Calculated properties

rhombohedral Ge2SiC (space group R3m), S(C) defect, 25% S-doped by DFT-PBEsol => density of states within about 0.4 eV of the Fermi energy 0.200 states/eV per atom